Calculated properties

TaNb5W6 (Cm) by revPBE (remark: doubtful: it includes the strain energy of another functional's geometry) => mixing enthalpy with respect to Amm2 NbW and Amm2 TaW -0.474 meV per atom